First-principles data

1. Sc12ZrIn3 (space group P4/mmm), Zn substituting for In (site 2 of 2), 1 in 6: GGA-PBEsol density of states within about 0.4 eV of the Fermi level 1.364 states/eV per atom
2. Al₈Ir₄V₃ (space group Pm3̄m), neutral vanadium vacancy (Vac_V), calculated in a cell of 30 atoms: r²SCAN density of states within about 0.4 eV of the Fermi level 0.518 states/eV per atom, spin polarisation near the Fermi level 34.57 %, net spin moment of the cell 11.26 μB, largest spin moment on one atom 2.060 μB
3. SnYMg₁₄ (space group P6̄m2): HSE density of states within about 0.4 eV of the Fermi level 0.424 states/eV per atom
4. TiIrSi (space group Pnma), neutral Ti-on-Ir antisite, 24-atom cell: mBEEF (remark: doubtful: the average over energy may be far from the value at the Fermi level itself, and can even change the other way) density of states within about 0.4 eV of the Fermi level 0.589 states/eV per atom
5. Hf4O (space group Pm-3m), neutral O interstitial, 40-atom cell: GGA-PBEsol density of states within about 0.4 eV of the Fermi level 0.680 states/eV per atom
6. Y₈CTe₃S₃ (space group R3̄m), neutral Y vacancy (V_Y) (5-fold site), calculated in a cell of 30 atoms: HSE density of states within about 0.4 eV of the Fermi level 0.384 states/eV per atom
7. Sn₂NiPd₉ (space group P4/mmm): GGA-PBEsol (remark: not the ground state; doubtful) density of states within about 0.4 eV of the Fermi level 1.062 states/eV per atom, shear modulus (Hill average) 52.13 GPa, Young's modulus (Hill average) 143.1 GPa, elastic constant C11 224.8 GPa, elastic constant C12 167.3 GPa, elastic constant C13 169.4 GPa
8. In₅TiZr₄ (space group P4/mmm): GGA-PBEsol density of states within about 0.4 eV of the Fermi level 0.707 states/eV per atom
9. WNb₃SeTe₇ (space group Cm), Sb-for-Nb substitution (Sb_Nb) (site 2 of 3), substitution level 1/9: HSEsol density of states within about 0.4 eV of the Fermi level 0.468 states/eV per atom
10. Al₅Rh₄Ir (space group P4/mmm), neutral Al vacancy (V_Al) (site 3 of 3), calculated in a cell of 40 atoms: GGA-PBEsol density of states within about 0.4 eV of the Fermi level 0.204 states/eV per atom
11. Nb5WC3N3 (space group P3m1), neutral N vacancy (site 1 of 3), 48-atom cell: mBEEF density of states within about 0.4 eV of the Fermi level 0.357 states/eV per atom
12. BiNi₂Sc₅ (space group I4/mcm), neutral Bi vacancy (V_Bi), calculated in a cell of 32 atoms: GGA-PBEsol density of states within about 0.4 eV of the Fermi level 1.181 states/eV per atom
13. romarchite (tin(II) oxide), Pt-for-Sn substitution (Pt_Sn), substitution level 1/16: r²SCAN density of states within about 0.4 eV of the Fermi level 0.024 states/eV per atom
14. Ni₂YbAs₂ (space group Fmmm): r²SCAN (remark: doubtful: the average over energy may be far from the value at the Fermi level itself, and can even change the other way) density of states within about 0.4 eV of the Fermi level 2.039 states/eV per atom
15. W₃V₂N₅ (space group P6̄m2): HSE density of states within about 0.4 eV of the Fermi level 0.318 states/eV per atom
16. Sn₂GaIn₉ (space group P4/mmm), neutral Ga-on-In antisite defect (Ga_In) (site 3 of 4), calculated in a cell of 24 atoms: GGA-PBEsol density of states within about 0.4 eV of the Fermi level 0.485 states/eV per atom
17. Cu₃Ni₃S₈ (space group R3̄m): r²SCAN density of states within about 0.4 eV of the Fermi level 0.626 states/eV per atom
18. Mg3ZrPd4 (space group P4/mmm): GGA-PBEsol density of states within about 0.4 eV of the Fermi level 0.497 states/eV per atom
19. lanthanum aluminum germanide (space group P6₃/mmc): r²SCAN (remark: doubtful) density of states within about 0.4 eV of the Fermi level 0.339 states/eV per atom
20. Ni₃PdLaB (space group P6/mmm), neutral La vacancy (V_La) (6-fold site), calculated in a cell of 36 atoms: r2SCAN+rVV10+SOC density of states within about 0.4 eV of the Fermi level 0.424 states/eV per atom
21. Zn₄LaMg₈ (space group I4/mmm), neutral Mg vacancy (V_Mg) (12-fold site), calculated in a cell of 52 atoms: GGA-PBEsol density of states within about 0.4 eV of the Fermi level 0.414 states/eV per atom
22. NbW3Si8 (space group P4/mmm): LDA density of states within about 0.4 eV of the Fermi level 0.204 states/eV per atom
23. CoTa₃ (space group Pm3̄n), Au-for-Co substitution (Au_Co), substitution level 1/8: optB88-vdW density of states within about 0.4 eV of the Fermi level 0.872 states/eV per atom
24. Ni₂Si₃ (space group P6₃/mmc), Pt-for-Ni substitution (Pt_Ni), substitution level 1/12: BLYP density of states within about 0.4 eV of the Fermi level 0.274 states/eV per atom
25. In₉Sc₂Ca (space group P4/mmm), neutral H interstitial (Hᵢ), calculated in a cell of 24 atoms: r²SCAN density of states within about 0.4 eV of the Fermi level 0.423 states/eV per atom
26. Rh₆HfSi₄ (space group P6̄m2), Ir-for-Rh substitution (Ir_Rh) (5-fold site), substitution level 1/18: rVV10 density of states within about 0.4 eV of the Fermi level 0.412 states/eV per atom
27. Hf₅Te₄ (space group I4/m), I-for-Te substitution (I_Te), substitution level 1/12: HSE density of states within about 0.4 eV of the Fermi level 0.431 states/eV per atom
28. Al₂CuRh₃ (space group P4/mmm), neutral Rh vacancy (V_Rh) (8-fold site), calculated in a cell of 24 atoms: vdW-DF-cx density of states within about 0.4 eV of the Fermi level 0.507 states/eV per atom
29. Al₂Ni₃Ru₂Si₃ (space group Amm2): vdW-DF3-opt2 density of states within about 0.4 eV of the Fermi level 0.323 states/eV per atom
30. La3GaB (space group C2/m): TM density of states within about 0.4 eV of the Fermi level 0.848 states/eV per atom
31. NbMoSeTe3 (space group P3m1): r2SCAN+rVV10 (remark: doubtful) density of states within about 0.4 eV of the Fermi level 0.338 states/eV per atom
32. SnPd₅Ge (space group P4/mmm): HISS density of states within about 0.4 eV of the Fermi level 0.162 states/eV per atom